Relaxed structures from a DFT study of Ti on Nb's site at the 1/2⟨111⟩ edge dislocation in Nb (Im-3m)

They can include metastable forms and reference structures, such as a clean host or a free molecule. Learned potentials proposed many of the starting structures, and made any amorphous part.

The defect in the dipole's cell (Nb413Ti), relaxed in PBEsol with the first 233 atoms held:
414
Lattice="32.6508 0 0 0.5205 27.8185 -2.6723 0 0 8.0168" pbc="T T T"
Nb 3.41 17.716 -1.375
Nb 6.192 17.789 -1.361
Nb 11.954 26.943 -1.353
Nb 9.033 27.004 -1.351
Nb 8.995 17.804 -1.336
Nb 3.279 22.367 -1.34
Nb 6.155 22.422 -1.344
Nb 9.017 22.437 -1.348
Nb 32.827 26.71 -1.335
Nb 3.171 26.859 -1.346
Nb 6.121 26.969 -1.348
Nb 3.302 5.685 -0.053
Nb 6.39 5.885 -0.086
Nb 30.233 0.993 -0.014
Nb 0.581 1.146 -0.026
Nb 15.481 1.141 0.003
Nb 3.584 1.307 -0.032
Nb 12.477 1.31 0.004
Nb 6.557 1.438 -0.029
Nb 9.505 1.443 -0.002
Nb 21.5 5.403 -0.008
Nb 24.36 5.384 -0.013
Nb 27.224 5.407 -0.016
Nb 18.624 5.462 0.002
Nb 30.104 5.469 -0.021
Nb 0.351 5.561 -0.037
Nb 15.724 5.557 0.021
Nb 12.765 5.692 0.037
Nb 29.946 10.129 0.016
Nb 32.67 10.267 0.012
Nb 2.693 10.448 0
Nb 13.425 10.468 -0.014
Nb 5.356 10.669 -0.003
Nb 10.761 10.688 -0.009
Nb 8.059 10.792 -0.005
Nb 2.559 15.285 -0.034
Nb 5.293 15.411 -0.029
Nb 10.831 15.423 0.014
Nb 8.061 15.461 -0.008
Nb 2.405 20.04 -0.023
Nb 5.227 20.105 -0.019
Nb 8.063 20.132 -0.009
Nb 10.899 20.116 -0.001
Nb 2.25 24.59 0.007
Nb 5.172 24.683 -0.001
Nb 8.065 24.728 -0.011
Nb 10.952 24.707 -0.021
Nb 9.659 5.895 0.06
Nb 4.67 8.166 1.25
Nb 7.227 8.385 1.241
Nb 20.5 3.145 1.339
Nb 23.394 3.094 1.328
Nb 26.281 3.11 1.319
Nb 17.57 3.249 1.349
Nb 29.187 3.184 1.31
Nb 32.135 3.3 1.299
Nb 2.482 3.455 1.286
Nb 5.515 3.633 1.29
Nb 8.533 3.694 1.328
Nb 20.587 7.726 1.312
Nb 23.418 7.691 1.316
Nb 26.255 7.699 1.328
Nb 29.085 7.746 1.334
Nb 17.778 7.8 1.318
Nb 31.895 7.833 1.331
Nb 15.009 7.916 1.344
Nb 2.006 7.959 1.305
Nb 1.711 12.812 1.332
Nb 4.395 12.996 1.317
Nb 12.624 12.958 1.338
Nb 7.131 13.103 1.322
Nb 9.905 13.091 1.343
Nb 1.579 17.634 1.296
Nb 4.333 17.747 1.3
Nb 7.125 17.8 1.319
Nb 9.928 17.796 1.343
Nb 1.353 22.313 1.34
Nb 4.239 22.39 1.33
Nb 7.11 22.431 1.327
Nb 9.97 22.432 1.323
Nb 1.178 26.762 1.334
Nb 4.16 26.903 1.324
Nb 12.938 26.906 1.319
Nb 7.095 26.991 1.324
Nb 10.002 26.994 1.32
Nb 14.587 3.4 1.363
Nb 11.556 3.588 1.361
Nb 12.324 8.103 1.392
Nb 9.76 8.363 1.449
Nb 1.583 1.199 2.643
Nb 4.579 1.356 2.639
Nb 7.54 1.46 2.65
Nb 31.067 5.497 2.647
Nb 1.327 5.598 2.631
Nb 4.307 5.744 2.611
Nb 7.445 5.911 2.619
Nb 0.761 15.171 2.644
Nb 3.465 15.334 2.638
Nb 6.213 15.436 2.649
Nb 3.344 20.066 2.65
Nb 11.918 24.685 2.648
Nb 31.23 1.042 2.654
Nb 13.477 1.254 2.675
Nb 10.491 1.409 2.674
Nb 19.585 5.438 2.669
Nb 22.454 5.392 2.662
Nb 25.314 5.388 2.658
Nb 28.182 5.424 2.655
Nb 16.697 5.521 2.687
Nb 13.761 5.641 2.702
Nb 10.708 5.841 2.738
Nb 30.86 10.171 2.688
Nb 0.913 10.322 2.68
Nb 14.311 10.4 2.653
Nb 3.578 10.52 2.668
Nb 11.655 10.622 2.663
Nb 6.257 10.727 2.669
Nb 8.96 10.781 2.669
Nb 11.748 15.392 2.689
Nb 8.987 15.458 2.673
Nb 6.172 20.118 2.656
Nb 9.008 20.131 2.667
Nb 32.925 24.504 2.688
Nb 3.228 24.626 2.676
Nb 6.139 24.705 2.668
Nb 9.026 24.729 2.659
Nb 5.519 8.267 3.889
Nb 21.468 3.121 4.008
Nb 24.356 3.092 3.997
Nb 27.246 3.13 3.988
Nb 18.552 3.208 4.018
Nb 30.165 3.218 3.98
Nb 0.478 3.348 3.967
Nb 15.587 3.345 4.031
Nb 3.492 3.516 3.958
Nb 12.568 3.525 4.036
Nb 6.523 3.672 3.973
Nb 9.539 3.677 4.014
Nb 21.529 7.71 3.985
Nb 24.364 7.689 3.992
Nb 27.2 7.711 4.003
Nb 18.711 7.77 3.987
Nb 30.025 7.771 4.008
Nb 0.172 7.871 3.996
Nb 15.926 7.873 4.006
Nb 2.905 8.016 3.965
Nb 13.208 8.029 4.043
Nb 8.07 8.384 3.988
Nb 32.579 12.689 4.011
Nb 2.602 12.876 4
Nb 5.299 13.046 3.986
Nb 8.057 13.111 4.001
Nb 10.819 13.059 4.019
Nb 2.492 17.678 3.969
Nb 5.261 17.772 3.977
Nb 8.06 17.805 4
Nb 10.86 17.782 4.021
Nb 2.317 22.342 4.008
Nb 5.198 22.408 4.001
Nb 8.063 22.436 3.999
Nb 10.923 22.423 3.994
Nb 31.825 26.657 4.012
Nb 2.176 26.812 4.002
Nb 5.144 26.94 3.997
Nb 13.928 26.86 3.991
Nb 8.065 27.003 3.995
Nb 10.976 26.972 3.992
Nb 10.613 8.295 4.126
Nb 29.24 0.946 5.333
Nb 32.231 1.093 5.322
Nb 14.479 1.197 5.348
Nb 2.585 1.254 5.315
Nb 5.571 1.402 5.312
Nb 11.483 1.362 5.349
Nb 8.523 1.462 5.334
Nb 20.543 5.418 5.339
Nb 23.407 5.386 5.333
Nb 26.268 5.395 5.329
Nb 29.142 5.445 5.326
Nb 32.032 5.528 5.313
Nb 2.31 5.639 5.299
Nb 5.342 5.82 5.266
Nb 15.199 10.337 5.321
Nb 1.804 10.383 5.349
Nb 12.541 10.544 5.335
Nb 4.464 10.599 5.34
Nb 9.86 10.743 5.339
Nb 7.158 10.771 5.339
Nb 1.658 15.23 5.313
Nb 4.376 15.377 5.312
Nb 7.136 15.454 5.328
Nb 1.47 20.009 5.324
Nb 4.285 20.088 5.324
Nb 7.117 20.128 5.332
Nb 9.954 20.126 5.343
Nb 4.203 24.656 5.346
Nb 7.102 24.72 5.337
Nb 9.988 24.722 5.328
Nb 17.661 5.49 5.352
Nb 14.746 5.596 5.37
Nb 11.752 5.76 5.393
Nb 8.58 5.912 5.356
Nb 31.768 10.217 5.36
Nb 9.91 15.445 5.353
Nb 1.266 24.55 5.356
Nb 31.147 3.257 6.648
Nb 1.477 3.4 6.634
Nb 4.504 3.579 6.631
Nb 3.794 8.084 6.621
Nb 6.368 8.347 6.551
Nb 22.432 3.104 6.676
Nb 25.318 3.097 6.667
Nb 19.529 3.174 6.687
Nb 28.215 3.155 6.657
Nb 16.581 3.294 6.699
Nb 13.58 3.459 6.709
Nb 10.547 3.64 6.699
Nb 7.53 3.692 6.659
Nb 19.647 7.746 6.658
Nb 22.473 7.699 6.658
Nb 25.31 7.691 6.669
Nb 28.143 7.726 6.677
Nb 16.848 7.834 6.669
Nb 30.961 7.8 6.679
Nb 1.093 7.912 6.66
Nb 14.101 7.968 6.701
Nb 8.903 8.386 6.742
Nb 0.82 12.751 6.68
Nb 3.497 12.938 6.667
Nb 11.725 13.014 6.689
Nb 6.211 13.083 6.66
Nb 8.982 13.107 6.681
Nb 11.458 8.194 6.768
Nb 22.576 17.079 -1.365
Nb 19.899 17.285 -1.364
Nb 30.626 17.425 -1.362
Nb 0.666 17.589 -1.374
Nb 23.864 21.914 -1.356
Nb 20.682 22.064 -1.408
Nb 17.683 22.239 -1.386
Nb 14.765 22.345 -1.369
Nb 11.882 22.411 -1.354
Nb 20.932 26.466 -1.357
Nb 17.936 26.639 -1.359
Nb 14.929 26.808 -1.356
Nb 25.266 17.054 -1.344
Nb 27.962 17.217 -1.349
Nb 17.239 17.499 -1.342
Nb 14.545 17.659 -1.323
Nb 11.789 17.763 -1.32
Nb 27.089 21.999 -1.278
Nb 30.111 22.164 -1.311
Nb 33.039 22.277 -1.326
Nb 23.89 26.359 -1.341
Nb 26.844 26.415 -1.322
Nb 29.827 26.554 -1.326
Nb 21.802 19.517 -0.166
Nb 19.225 19.804 -0.063
Nb 24.349 0.816 -0.006
Nb 21.438 0.856 -0.003
Nb 27.27 0.872 -0.009
Nb 18.485 0.974 -0.002
Nb 21.576 10.045 -0.041
Nb 24.375 10.017 -0.02
Nb 27.174 10.043 0.004
Nb 18.806 10.135 -0.043
Nb 16.09 10.278 -0.031
Nb 24.384 14.709 -0.023
Nb 21.622 14.772 -0.04
Nb 27.138 14.771 -0.005
Nb 18.923 14.935 -0.024
Nb 29.835 14.933 -0.017
Nb 16.252 15.132 -0.002
Nb 32.513 15.115 -0.026
Nb 13.564 15.306 0.014
Nb 24.33 19.447 0.043
Nb 29.516 19.791 0.026
Nb 32.253 19.932 -0.007
Nb 16.509 19.963 -0.025
Nb 13.72 20.065 -0.002
Nb 22.885 24.141 -0.02
Nb 25.898 24.148 0.018
Nb 19.859 24.299 -0.044
Nb 28.926 24.295 0.031
Nb 16.836 24.49 -0.044
Nb 31.935 24.456 0.021
Nb 13.867 24.627 -0.032
Nb 26.891 19.551 0.104
Nb 21.753 21.944 1.25
Nb 20.694 12.439 1.29
Nb 23.453 12.365 1.305
Nb 26.227 12.38 1.33
Nb 28.976 12.476 1.343
Nb 17.976 12.584 1.298
Nb 31.682 12.632 1.34
Nb 15.298 12.768 1.317
Nb 23.466 17.043 1.314
Nb 26.165 17.097 1.324
Nb 20.789 17.215 1.315
Nb 28.846 17.293 1.32
Nb 18.131 17.435 1.325
Nb 31.518 17.484 1.308
Nb 15.45 17.613 1.345
Nb 18.673 22.193 1.282
Nb 15.728 22.314 1.297
Nb 12.84 22.393 1.316
Nb 21.925 26.411 1.319
Nb 24.874 26.36 1.342
Nb 18.94 26.575 1.314
Nb 30.828 26.606 1.344
Nb 15.93 26.752 1.315
Nb 12.713 17.736 1.354
Nb 25.012 21.911 1.38
Nb 28.119 22.07 1.378
Nb 31.091 22.203 1.359
Nb 27.834 26.459 1.35
Ti 22.657 19.455 2.528
Nb 22.506 10.029 2.637
Nb 19.724 10.098 2.628
Nb 16.988 10.226 2.636
Nb 22.537 14.74 2.635
Nb 19.82 14.878 2.64
Nb 20.118 19.727 2.575
Nb 17.44 19.922 2.638
Nb 20.874 24.227 2.627
Nb 17.835 24.433 2.623
Nb 14.849 24.587 2.636
Nb 22.412 0.831 2.669
Nb 25.319 0.827 2.666
Nb 19.476 0.925 2.671
Nb 28.252 0.907 2.664
Nb 16.487 1.082 2.675
Nb 25.309 10.019 2.661
Nb 28.102 10.066 2.682
Nb 25.307 14.719 2.658
Nb 28.041 14.818 2.665
Nb 30.727 14.996 2.652
Nb 17.144 15.069 2.663
Nb 14.465 15.253 2.682
Nb 27.722 19.652 2.736
Nb 30.41 19.845 2.684
Nb 0.532 19.973 2.656
Nb 14.658 20.036 2.665
Nb 11.841 20.104 2.672
Nb 23.892 24.122 2.669
Nb 26.906 24.186 2.702
Nb 29.934 24.352 2.704
Nb 25.157 19.443 2.772
Nb 22.788 21.912 3.93
Nb 19.67 22.133 3.94
Nb 21.609 12.405 3.964
Nb 24.378 12.362 3.986
Nb 27.147 12.405 4.008
Nb 18.875 12.529 3.966
Nb 29.883 12.523 4.016
Nb 16.189 12.705 3.982
Nb 13.517 12.896 4.003
Nb 24.372 17.04 3.989
Nb 21.683 17.156 3.981
Nb 27.067 17.151 3.993
Nb 19.015 17.367 3.988
Nb 29.734 17.361 3.986
Nb 32.415 17.538 3.973
Nb 16.35 17.561 4.009
Nb 13.631 17.701 4.024
Nb 29.117 22.12 4.041
Nb 32.069 22.241 4.025
Nb 16.705 22.281 3.962
Nb 13.801 22.371 3.982
Nb 22.907 26.379 3.995
Nb 25.857 26.382 4.021
Nb 19.938 26.52 3.986
Nb 28.828 26.503 4.021
Nb 16.933 26.696 3.985
Nb 26.03 21.934 4.085
Nb 20.976 19.637 5.206
Nb 23.381 0.818 5.34
Nb 26.292 0.846 5.336
Nb 20.46 0.885 5.343
Nb 17.487 1.026 5.345
Nb 23.44 10.02 5.317
Nb 26.243 10.028 5.342
Nb 20.647 10.068 5.301
Nb 17.893 10.178 5.304
Nb 23.455 14.722 5.313
Nb 26.226 14.736 5.337
Nb 20.714 14.814 5.304
Nb 28.94 14.874 5.332
Nb 18.032 15.004 5.328
Nb 31.62 15.055 5.321
Nb 15.359 15.193 5.348
Nb 23.523 19.457 5.265
Nb 18.334 19.868 5.295
Nb 31.333 19.89 5.344
Nb 15.585 20.004 5.329
Nb 12.783 20.086 5.342
Nb 21.875 24.182 5.309
Nb 18.846 24.37 5.295
Nb 15.841 24.542 5.304
Nb 12.891 24.659 5.316
Nb 29.027 10.095 5.358
Nb 12.659 15.353 5.361
Nb 28.627 19.725 5.383
Nb 24.891 24.13 5.35
Nb 27.916 24.236 5.376
Nb 30.939 24.404 5.371
Nb 26.052 19.469 5.472
Nb 22.53 12.379 6.641
Nb 19.782 12.48 6.635
Nb 17.08 12.643 6.649
Nb 25.303 12.365 6.666
Nb 28.064 12.436 6.685
Nb 30.785 12.575 6.687
Nb 14.408 12.831 6.668

The defect in the dipole's cell (Nb413Ti), relaxed in PBEsol with the first 230 atoms held:
414
Lattice="32.6508 0 0 0.5205 27.8185 -2.6723 0 0 8.0168" pbc="T T T"
Nb 25.284 17.039 -1.354
Nb 22.582 17.095 -1.353
Nb 23.793 21.912 -1.389
Nb 20.648 22.086 -1.402
Nb 17.668 22.239 -1.383
Nb 23.89 26.363 -1.35
Nb 20.927 26.477 -1.362
Nb 17.927 26.644 -1.361
Nb 14.924 26.809 -1.356
Nb 19.906 17.304 -1.349
Nb 17.246 17.505 -1.334
Nb 26.84 26.405 -1.327
Nb 3.302 5.685 -0.053
Nb 6.39 5.885 -0.086
Nb 21.847 19.557 -0.133
Nb 19.237 19.814 -0.052
Nb 19.835 24.319 -0.05
Nb 24.354 0.816 -0.009
Nb 21.44 0.858 -0.006
Nb 27.271 0.87 -0.011
Nb 18.482 0.978 -0.004
Nb 15.481 1.141 0.003
Nb 12.477 1.31 0.004
Nb 21.5 5.403 -0.008
Nb 24.36 5.384 -0.013
Nb 27.224 5.407 -0.016
Nb 18.624 5.462 0.002
Nb 30.104 5.469 -0.021
Nb 0.351 5.561 -0.037
Nb 15.724 5.557 0.021
Nb 12.765 5.692 0.037
Nb 21.573 10.046 -0.038
Nb 24.371 10.016 -0.019
Nb 27.172 10.042 0.006
Nb 18.805 10.137 -0.041
Nb 29.946 10.129 0.016
Nb 16.091 10.279 -0.03
Nb 13.425 10.468 -0.014
Nb 24.377 14.71 -0.019
Nb 21.621 14.776 -0.034
Nb 27.14 14.761 -0.001
Nb 18.927 14.946 -0.017
Nb 16.256 15.135 0.001
Nb 24.396 19.438 -0.031
Nb 25.882 24.14 0.009
Nb 22.866 24.154 -0.032
Nb 16.822 24.494 -0.044
Nb 9.659 5.895 0.06
Nb 4.67 8.166 1.25
Nb 7.227 8.385 1.241
Nb 20.5 3.145 1.339
Nb 23.394 3.094 1.328
Nb 26.281 3.11 1.319
Nb 17.57 3.249 1.349
Nb 29.187 3.184 1.31
Nb 32.135 3.3 1.299
Nb 2.482 3.455 1.286
Nb 5.515 3.633 1.29
Nb 8.533 3.694 1.328
Nb 20.587 7.726 1.312
Nb 23.418 7.691 1.316
Nb 26.255 7.699 1.328
Nb 29.085 7.746 1.334
Nb 17.778 7.8 1.318
Nb 31.895 7.833 1.331
Nb 15.009 7.916 1.344
Nb 2.006 7.959 1.305
Nb 20.691 12.442 1.295
Nb 23.449 12.367 1.309
Nb 26.223 12.377 1.333
Nb 28.975 12.471 1.346
Nb 17.977 12.588 1.302
Nb 15.299 12.77 1.318
Nb 23.482 17.05 1.316
Nb 26.185 17.077 1.317
Nb 20.791 17.225 1.321
Nb 18.135 17.444 1.333
Nb 24.929 21.908 1.348
Nb 21.684 22.006 1.252
Nb 18.651 22.197 1.285
Nb 21.92 26.427 1.311
Nb 24.873 26.358 1.333
Nb 27.831 26.449 1.347
Nb 18.929 26.586 1.311
Nb 15.924 26.755 1.314
Nb 14.587 3.4 1.363
Nb 11.556 3.588 1.361
Nb 12.324 8.103 1.392
Nb 9.76 8.363 1.449
Nb 22.695 19.476 2.53
Nb 31.067 5.497 2.647
Nb 1.327 5.598 2.631
Nb 4.307 5.744 2.611
Nb 7.445 5.911 2.619
Nb 22.504 10.029 2.639
Nb 19.723 10.1 2.63
Nb 16.988 10.227 2.637
Nb 22.532 14.739 2.639
Nb 19.82 14.884 2.649
Nb 20.125 19.745 2.602
Nb 17.428 19.921 2.644
Nb 20.848 24.253 2.623
Nb 17.82 24.44 2.623
Nb 22.415 0.834 2.666
Nb 25.322 0.824 2.663
Nb 19.474 0.93 2.667
Nb 28.252 0.904 2.662
Nb 16.484 1.085 2.673
Nb 13.477 1.254 2.675
Nb 19.585 5.438 2.669
Nb 22.454 5.392 2.662
Nb 25.314 5.388 2.658
Nb 28.182 5.424 2.655
Nb 16.697 5.521 2.687
Nb 13.761 5.641 2.702
Nb 10.708 5.841 2.738
Nb 25.306 10.019 2.662
Nb 28.101 10.064 2.683
Nb 30.86 10.171 2.688
Nb 14.311 10.4 2.653
Nb 11.655 10.622 2.663
Nb 25.303 14.714 2.66
Nb 17.146 15.073 2.667
Nb 25.23 19.433 2.723
Nb 23.873 24.131 2.653
Nb 26.89 24.174 2.693
Nb 5.519 8.267 3.889
Nb 22.733 21.94 3.919
Nb 21.468 3.121 4.008
Nb 24.356 3.092 3.997
Nb 27.246 3.13 3.988
Nb 18.552 3.208 4.018
Nb 30.165 3.218 3.98
Nb 0.478 3.348 3.967
Nb 15.587 3.345 4.031
Nb 12.568 3.525 4.036
Nb 6.523 3.672 3.973
Nb 9.539 3.677 4.014
Nb 21.529 7.71 3.985
Nb 24.364 7.689 3.992
Nb 27.2 7.711 4.003
Nb 18.711 7.77 3.987
Nb 30.025 7.771 4.008
Nb 0.172 7.871 3.996
Nb 15.926 7.873 4.006
Nb 2.905 8.016 3.965
Nb 13.208 8.029 4.043
Nb 8.07 8.384 3.988
Nb 21.606 12.408 3.969
Nb 24.373 12.36 3.989
Nb 27.144 12.4 4.012
Nb 18.876 12.534 3.97
Nb 16.19 12.708 3.986
Nb 24.383 17.029 3.989
Nb 21.682 17.154 3.994
Nb 19.022 17.378 4
Nb 16.354 17.561 4.016
Nb 19.643 22.148 3.95
Nb 16.693 22.278 3.967
Nb 22.907 26.388 3.986
Nb 25.856 26.374 4.014
Nb 19.931 26.53 3.982
Nb 16.925 26.699 3.984
Nb 10.613 8.295 4.126
Nb 26.003 21.923 4.066
Nb 23.555 19.439 5.239
Nb 20.999 19.66 5.246
Nb 23.385 0.819 5.338
Nb 26.294 0.843 5.334
Nb 20.46 0.89 5.339
Nb 29.24 0.946 5.333
Nb 17.484 1.03 5.343
Nb 14.479 1.197 5.348
Nb 20.543 5.418 5.339
Nb 23.407 5.386 5.333
Nb 26.268 5.395 5.329
Nb 29.142 5.445 5.326
Nb 32.032 5.528 5.313
Nb 2.31 5.639 5.299
Nb 5.342 5.82 5.266
Nb 23.437 10.02 5.318
Nb 26.24 10.027 5.343
Nb 20.645 10.069 5.304
Nb 17.893 10.18 5.306
Nb 15.199 10.337 5.321
Nb 12.541 10.544 5.335
Nb 23.452 14.719 5.317
Nb 26.226 14.729 5.34
Nb 20.717 14.826 5.315
Nb 18.036 15.011 5.334
Nb 18.34 19.873 5.304
Nb 24.876 24.126 5.34
Nb 21.859 24.197 5.301
Nb 18.825 24.383 5.294
Nb 15.83 24.543 5.306
Nb 17.661 5.49 5.352
Nb 14.746 5.596 5.37
Nb 11.752 5.76 5.393
Nb 8.58 5.912 5.356
Nb 29.026 10.093 5.359
Nb 31.768 10.217 5.36
Nb 26.088 19.455 5.444
Nb 31.147 3.257 6.648
Nb 1.477 3.4 6.634
Nb 3.794 8.084 6.621
Nb 6.368 8.347 6.551
Nb 22.526 12.383 6.646
Nb 19.78 12.485 6.64
Nb 22.432 3.104 6.676
Nb 25.318 3.097 6.667
Nb 19.529 3.174 6.687
Nb 28.215 3.155 6.657
Nb 16.581 3.294 6.699
Nb 13.58 3.459 6.709
Nb 10.547 3.64 6.699
Nb 7.53 3.692 6.659
Nb 19.647 7.746 6.658
Nb 22.473 7.699 6.658
Nb 25.31 7.691 6.669
Nb 28.143 7.726 6.677
Nb 16.848 7.834 6.669
Nb 30.961 7.8 6.679
Nb 1.093 7.912 6.66
Nb 14.101 7.968 6.701
Nb 8.903 8.386 6.742
Nb 25.299 12.364 6.67
Nb 28.062 12.431 6.688
Nb 17.082 12.647 6.652
Nb 14.409 12.833 6.669
Nb 11.458 8.194 6.768
Nb 27.983 17.198 -1.356
Nb 30.642 17.417 -1.365
Nb 0.678 17.59 -1.379
Nb 3.425 17.74 -1.364
Nb 6.194 17.786 -1.362
Nb 14.758 22.343 -1.364
Nb 11.879 22.41 -1.35
Nb 11.954 26.943 -1.354
Nb 9.034 27.004 -1.353
Nb 14.545 17.657 -1.319
Nb 8.993 17.805 -1.332
Nb 11.788 17.76 -1.317
Nb 27.052 21.976 -1.276
Nb 30.102 22.166 -1.313
Nb 3.299 22.346 -1.329
Nb 33.047 22.278 -1.33
Nb 6.155 22.431 -1.346
Nb 9.016 22.435 -1.342
Nb 29.824 26.549 -1.328
Nb 32.83 26.708 -1.335
Nb 3.171 26.859 -1.347
Nb 6.122 26.971 -1.349
Nb 30.233 0.992 -0.014
Nb 0.581 1.146 -0.026
Nb 3.584 1.305 -0.033
Nb 6.558 1.437 -0.03
Nb 9.505 1.442 -0.003
Nb 32.67 10.268 0.013
Nb 2.693 10.448 0.001
Nb 5.356 10.669 -0.003
Nb 10.76 10.689 -0.009
Nb 8.059 10.792 -0.006
Nb 29.843 14.924 -0.014
Nb 32.518 15.111 -0.025
Nb 2.56 15.292 -0.033
Nb 13.565 15.306 0.016
Nb 5.292 15.415 -0.028
Nb 10.83 15.424 0.014
Nb 8.058 15.468 -0.008
Nb 29.542 19.783 0.023
Nb 32.261 19.936 -0.012
Nb 2.397 20.043 -0.03
Nb 16.509 19.963 -0.017
Ti 5.228 20.113 -0.016
Nb 8.07 20.135 -0.001
Nb 10.901 20.115 0.004
Nb 13.718 20.06 0.001
Nb 28.913 24.284 0.027
Nb 31.932 24.455 0.02
Nb 2.251 24.586 0.006
Nb 13.862 24.626 -0.03
Nb 5.173 24.684 -0.001
Nb 8.063 24.724 -0.01
Nb 10.951 24.706 -0.021
Nb 26.941 19.524 0.103
Nb 31.684 12.629 1.342
Nb 1.711 12.813 1.334
Nb 4.394 12.996 1.317
Nb 12.623 12.959 1.338
Nb 7.13 13.105 1.32
Nb 9.902 13.094 1.341
Nb 28.869 17.275 1.316
Nb 31.532 17.478 1.303
Nb 1.579 17.636 1.293
Nb 15.453 17.612 1.349
Nb 4.327 17.744 1.302
Nb 7.105 17.825 1.307
Nb 9.921 17.8 1.348
Nb 1.354 22.312 1.335
Nb 15.722 22.312 1.301
Nb 4.238 22.399 1.333
Nb 7.089 22.41 1.317
Nb 9.961 22.428 1.327
Nb 12.836 22.391 1.319
Nb 30.825 26.604 1.343
Nb 1.177 26.763 1.334
Nb 4.16 26.905 1.324
Nb 12.936 26.905 1.319
Nb 7.095 26.991 1.322
Nb 10 26.991 1.319
Nb 12.712 17.734 1.356
Nb 28.095 22.054 1.378
Nb 31.088 22.21 1.353
Nb 1.583 1.199 2.644
Nb 4.58 1.356 2.638
Nb 7.541 1.46 2.65
Nb 0.76 15.173 2.645
Nb 3.463 15.333 2.64
Nb 6.21 15.443 2.645
Nb 3.36 20.066 2.616
Nb 14.842 24.587 2.638
Nb 11.914 24.683 2.647
Nb 31.23 1.041 2.654
Nb 10.491 1.408 2.674
Nb 0.913 10.322 2.681
Nb 3.578 10.521 2.669
Nb 6.257 10.727 2.669
Nb 8.96 10.783 2.668
Nb 28.047 14.807 2.669
Nb 30.735 14.987 2.654
Nb 14.466 15.253 2.685
Nb 11.745 15.395 2.688
Nb 8.983 15.462 2.67
Nb 27.787 19.623 2.745
Nb 30.434 19.844 2.682
Nb 0.541 19.976 2.65
Nb 14.653 20.033 2.67
Nb 6.171 20.119 2.671
Nb 9.003 20.131 2.676
Nb 11.839 20.101 2.678
Nb 29.925 24.346 2.7
Nb 32.928 24.502 2.688
Nb 3.227 24.627 2.677
Nb 6.139 24.7 2.665
Nb 9.024 24.725 2.656
Nb 3.492 3.517 3.958
Nb 29.883 12.518 4.019
Nb 32.579 12.69 4.012
Nb 2.604 12.879 4.002
Nb 13.518 12.897 4.003
Nb 5.299 13.044 3.986
Nb 8.054 13.115 3.998
Nb 10.817 13.061 4.017
Nb 27.088 17.131 3.987
Nb 29.754 17.35 3.985
Nb 32.426 17.536 3.971
Nb 2.498 17.684 3.967
Nb 13.632 17.699 4.027
Nb 5.26 17.774 3.978
Nb 8.051 17.81 4.002
Nb 10.858 17.783 4.025
Nb 29.106 22.118 4.04
Nb 32.067 22.246 4.021
Nb 2.324 22.336 4.006
Nb 5.198 22.407 4.001
Nb 8.056 22.431 4.001
Nb 10.922 22.422 3.997
Nb 13.797 22.369 3.985
Nb 28.825 26.498 4.018
Nb 31.826 26.656 4.013
Nb 2.177 26.809 4.002
Nb 5.144 26.942 3.996
Nb 13.927 26.86 3.99
Nb 8.064 27 3.992
Nb 10.975 26.971 3.991
Nb 32.231 1.092 5.322
Nb 2.585 1.253 5.314
Nb 5.571 1.401 5.312
Nb 11.482 1.361 5.348
Nb 8.523 1.462 5.333
Nb 1.804 10.383 5.35
Nb 4.464 10.599 5.34
Nb 9.859 10.743 5.338
Nb 7.157 10.772 5.338
Nb 28.947 14.863 5.336
Nb 31.627 15.051 5.323
Nb 1.659 15.233 5.315
Nb 4.378 15.384 5.317
Nb 7.136 15.452 5.327
Nb 31.345 19.893 5.341
Nb 1.473 20.01 5.315
Nb 15.584 20.001 5.336
Nb 4.283 20.088 5.311
Nb 9.948 20.125 5.349
Nb 12.783 20.083 5.346
Nb 4.203 24.652 5.349
Nb 7.104 24.721 5.336
Nb 9.987 24.719 5.327
Nb 12.887 24.658 5.317
Nb 15.363 15.196 5.351
Nb 9.908 15.447 5.351
Nb 12.659 15.353 5.362
Nb 28.654 19.711 5.387
Nb 7.097 20.127 5.366
Nb 27.9 24.223 5.371
Nb 30.934 24.401 5.37
Nb 1.268 24.546 5.357
Nb 4.505 3.578 6.631
Nb 30.786 12.572 6.689
Nb 0.821 12.753 6.681
Nb 3.497 12.94 6.668
Nb 11.724 13.013 6.688
Nb 6.211 13.083 6.66
Nb 8.982 13.108 6.679
